Q: What does DFT-PBEsol give for YAgSn (space group P-6m2)?
A: The volume is 22.9 Å3/atom.

Q: What does PET-OMAD-S (machine-learned potential) give for Ca1 Sn1 (space group Cmcm) (remark: without LO-TO splitting)?
A: The maximum zone-center phonon frequency (no LO-TO splitting) is 181 1/cm.

Q: What does DFT-r2SCAN give for Ag1 Au4 In1 (space group C2/m)?
A: The formation energy from the elements is -0.12 eV atom⁻¹.

Task: estimate the DFT-r2SCAN result for Al3 Ga1 N2 P2 (space group P3m1) (+4.5% biaxial strain in the (0001) plane).
Answer: length of lattice vector a 3.661 Å, lattice parameter c 11.19 Å, D_calc 3.077 g cm⁻³, average nearest-neighbour interatomic distance 2.080 Å, minimum first-shell coordination distance d_min of Ga 1.908 Å and longest Ga bond length in the first coordination shell 2.160 Å

Task: estimate the r²SCAN+rVV10 result for Al1 In2 N1 Sb2 (space group P3m1) (at 2 GPa).
Answer: DOS within ~0.2 eV of E_F 0.163 states/eV per atom

Task: estimate the DFT-r2SCAN result for Ge1 S2 (space group P3_121) (+0.75% biaxial strain in the (0001) plane).
Answer: strain energy per atom 0.530 meV per atom and direction-averaged in-plane stress σ_ip (positive for tension) 0.476 GPa

Task: estimate the PBEsol+D3(BJ) result for Cd3 Hg1 Se1 Te5 Zn2 (space group Cm) (remark: doubtful: it includes the strain energy of another functional's geometry).
Answer: ΔH_mix relative to Cd3HgZn2Te6 (Cm) and Cd3HgZn2Se6 (Cm) 6.988 meV per atom

Q: What does DFT-PBEsol give for MoVP (space group P-62m) (on the lattice of NbVP)?
A: The average nearest-neighbour interatomic distance is 2.462 Å and the ⟨d_NN⟩ (Mo site, 11-fold coordination) is 2.716 Å.

Q: What does r²SCAN+D3(BJ) give for La3 S6 Y1 (space group P3m1) (-1.5% biaxial strain in the (11-20) plane)?
A: The average ε_∞ is 6.328 and the static refractive index n(0) averaged over directions is 2.516.

Task: estimate the DFT-PBEsol result for Al3 As5 B2 (space group Imm2) (+3% biaxial strain in the (100) plane, other dimensions held).
Answer: softest optical mode frequency at q = 0 (negative if unstable) 76.41 1/cm

Q: What does RS-DDH give for Ga3 N6 Sc2 Y1 (space group P-3m1)?
A: The calculated E_g^dir is 1.696 eV.

Task: estimate the r²SCAN+D3(BJ) result for S4 Ta1 W1 (space group P-6m2).
Answer: formation energy from the elements -1.12 eV atom⁻¹

Task: estimate the OFR2 result for Ru1 Zn2 Zr1 (space group P4/mmm) (on the lattice of ZrRuAu2).
Answer: DOS within ~0.2 eV of E_F 0.697 states/eV per atom

Task: estimate the DFT-HSE06 result for As1 Ga1 Ge1 (space group R-3m) (on the lattice of GaGeSb).
Answer: DOS within ~0.2 eV of E_F 0.020 states/eV per atom

Task: estimate the DFT-r2SCAN result for Ir1 Mn3 (space group Pm-3n) (remark: not the ground state; doubtful).
Answer: softest optical mode frequency at q = 0 (negative if unstable) 75.53 1/cm

Q: What does DFT-HSE06 give for Hf2NbC3 (space group C2/m)?
A: The calculated E_g is 0.00 eV.